When Tl2ZnSnSe4 [I-42m] is calculated with BEEF-vdW, the mean electron mass is 0.39 m_e. When YTaN2O [Pmc21] is calculated with r²SCAN (remark: doubtful), the mean electron mass is 1.03 m_e. When Al5N3As2 [C2] is calculated with PBEsol, the mean electron mass is 0.28 m_e. We ran r²SCAN on SrMg2P2O8 [P-3] and found that its mean electron mass is 0.51 m_e. We ran LDA on Sc5GaN6 [C2/m] (remark: doubtful) and found that its mean electron mass is 0.28 m_e. We ran r2SCAN+D3(BJ) on SbAs3Se8 [Cm] and found that its mean electron mass is 0.32 m_e. When CsICl6 [R-3m] is calculated with PBEsol (remark: doubtful), the mean electron mass is 0.74 m_e. We ran r²SCAN on YSc5Ga6O18 [P3] and found that its mean electron mass is 0.43 m_e.